Simulation summary

Calculations on holes in HfS2 [P21/m] with r²SCAN with spin–orbit coupling yield a thermoelectric power (TEP) at 300 K with doping of 1e+18 per cubic centimetre of 522 μV K⁻¹, a thermoelectric power (TEP) at 300 K with doping of 1e+19 per cubic centimetre of 327 μV K⁻¹, a thermoelectric power (TEP) at 300 K with doping of 1e+20 per cubic centimetre of 157 μV K⁻¹ and a thermoelectric power (TEP) at 300 K with doping of 1e+21 per cubic centimetre of 77 μV K⁻¹. Calculations on LiCrGe2O6 [C2/c] with r²SCAN+U (remark: has imaginary modes; without LO-TO splitting) yield a maximum zone-center phonon frequency (no LO-TO splitting) of 927 cm⁻¹.